Q: What does PBEsol on rescaled r2SCAN geometries give for Cl trapped at a vacancy of C in WC [P-6m2] (Cl next to 6 W and 8 C) (remark: not checked against measurements; the small cell strains the interstitial, raising its energy)?
A: The binding energy Eb between the vacancy and the Cl interstitial (zero-point vibrations omitted, positive if binding is favourable) is 7.77 eV and the energy released when the vacancy captures an interstitial Cl atom (positive if exothermic, with r²SCAN zero-point correction) is 7.77 eV.

Q: What does r2SCAN+rVV10 on rescaled r2SCAN geometries give for Cl bound to the Si vacancy in CoSi [P213, no. 198] (Cl adjacent to 7 Co and 3 Si) (remark: not checked against measurements; the small cell strains the interstitial, raising its energy)?
A: The binding energy Eb between the vacancy and the Cl interstitial (zero-point vibrations omitted, positive if binding is favourable) is 7.07 eV and the energy released when the vacancy captures an interstitial Cl atom (positive if exothermic, with r²SCAN zero-point correction) is 7.10 eV.

Task: estimate the r2SCAN+rVV10 on rescaled r2SCAN geometries result for Cl bound to the Al vacancy in AlCTi2 [P63/mmc, no. 194] (Cl adjacent to 6 Ti and 6 Al) (remark: not checked against measurements).
Answer: binding energy Eb between the vacancy and the Cl interstitial (zero-point vibrations omitted, positive if binding is favourable) 3.72 eV and energy released when the vacancy captures an interstitial Cl atom (positive if exothermic, with r²SCAN zero-point correction) 3.74 eV